DFT results

PBEsol on rescaled r2SCAN geometries gives an isolated [001] nanowire with a diameter of 1.51 nm, made of orthorhombic TiSi₂ (titanium disilicide) [Cmcm] (45-atom Ti₁₅Si₃₀ repeat unit) a N(EF) of 0.495 states/(eV atom).
DFT-r2SCAN predicts that a free-standing 1.21 nm thick (010) film of PdSi [Pnma] (7 atomic layers) has a N(EF) of 0.345 states/(eV atom).
PBEsol + non-self-consistent spin-orbit coupling on rescaled r2SCAN geometries predicts that a free-standing 1.68 nm thick (10-10) film of Pd2Si [P-62m] (21 atomic layers, both faces Pd-terminated and cut 0.34 Å above the next Si layer) has a N(EF) of 0.206 states/(eV atom).
r2SCAN on PBEsol geometries gives Ar randomly substituted for Ru in hexagonal Ru (elemental ruthenium) [P6₃/mmc] (defect-to-lattice-site ratio 6.2:100) a N(EF) of 0.86 states/(eV atom).